Calculated properties

compound, theory, remark, result
one Ta atom on free-standing monolayer 1H-MoS2 with O in place of both S atoms of one column, RPBE on r2SCAN+rVV10 geometries, the same calculation in r2SCAN+rVV10 missed its lab check, "ETS (through-sheet penetration, free atom = 0) -1.50 eV; energy relative to an adatom on the pristine sheet at the transition state for passing through 0.81 eV"
SiCl3N(CH3)2* ⟶ SiCl2N(CH3)2* + Cl* dissociation on the mixed Ru/Si-terminated (110) facet of RuSi (CsCl type), rev-vdW-DF2, -, "stretched Si-Cl bond length in the TS geometry (bond breaking) 2.18 angstrom; imaginary frequency of the transition state (magnitude, rigid slab) 89 cm⁻¹; Q_ads^TS (Bader, net) -0.19 e; ZPE correction to the forward barrier -0.02 eV"